Computed values

Compound	Symmetry	Case	Theory	Result
LiNi4Cu7	P-1	(-121) surface, no spin	RPBE	surface energy σ 1.26 J/m²
Fe2Co13	P-1	-	r²SCAN+rVV10	bulk elastic modulus 213 GPa